Compound & Case & Theory & Remark & Harmonic normal-mode frequency [cm^-1] \\
\hline
otherwise hydrogen-saturated 2×1 silicon (001) surface & band of the Ge-Si stretch of SiH3 bonded to Ge (one mode per cell) at the reacting site after the step SiH4(g) → SiH3* + H* (at the two atoms of one dimer (bare Ge and bare Ge)), simulation cell of 2.4 nm² & GGA-PBEsol & the product may have lower forms & 342 \\
amorphous SiO$_2$ surface with 4.1 OH groups per nm² & band of the O-H stretch of hydrogen-bonded OH bonded to Hf and Si (one mode per cell) at the reacting site before the step O-H* + O-HfCl3* → (O)2HfCl2* + HCl (earlier: HfCl4 binds at O-H and loses Cl as HCl), simulation cell of 1.5 nm² & rev-vdW-DF2 & such values missed their lab check in r2SCAN+rVV10; one small patch, and a learned potential made the glass & 3305 \\